## C-type Ce2O3
r2SCAN+U and HSE06 results
maximum polar LO phonon wavenumber: 540 cm^-1

## MnNa6S4 [P6_3mc]
r2SCAN and HSE06 results
maximum polar LO phonon wavenumber: 338 cm^-1